Simulation summary

crystal; space group; case; functional; remark; result
NiAgAl3; No. 107; zinc substitutional on aluminum (Zn_Al) (next to 4 Ag and 8 Al), 1/15 substitution; LDA; -; N(E) within ~0.4 eV of E_F 0.395 states/eV per atom
HfPdNiAl; P-6m2; neutral Ni-on-Pd antisite, 32-atom cell, from the pure elements; LDA; doubtful: it includes the strain energy of another functional's geometry; E_form 0.55 eV
Mg5Sc3; No. 65; tantalum substitutional on scandium (Ta_Sc) (14-fold site), 1/12 substitution; HSE03; -; N(E) within ~0.4 eV of E_F 0.664 states/eV per atom
In2CrAlO6; No. 146; -; LDA; -; electron effective mass 0.35 m₀
W2MoS5Te; No. 156; phosphorus substitutional on sulfur (P_S) (site 2 of 5), 1/20 substitution; HSE06+D3(BJ); -; calculated E_LUMO − E_HOMO 0.000 eV
RuCo3 (11-20); No. 187; 3.8 Å thick; r²SCAN; doubtful: it includes the strain energy of another functional's geometry; surface energy σ 2.55 J m⁻²
CuAl3P2Se2; No. 115; sulfur substitutional on phosphorus (S_P), 1/8 substitution; r²SCAN+D3(BJ); doubtful; "net spin magnetic moment per cell 0.222 μ_B; maximum local spin moment 0.007 μ_B"
PtSnMoS6; No. 149; two-dimensional crystal, number of layers: 3; HSE12s; -; calculated minimum direct band gap 0.334 eV
Cd2HgSeTe2; Cm; -; PET-OMAD-S (machine-learned potential); -; ΔH_f -0.34 eV/atom
CaLaPTe (11-20); No. 160; 15.1 Å thick; HSE06; -; "average nearest-neighbor distance ⟨d_NN⟩ 2.940 Å; vertical distance between the film's topmost and bottommost nuclei 13.48 Å; minimum atomic pair distance r_min 2.761 Å"
Ba2TbSbO6; No. 225; -; TASK; -; maximum local spin moment 5.827 μ_B
tetragonal AgInSe2 (110); -; 8.6 Å thick; LDA; -; E_vac − E_CBM 4.85 eV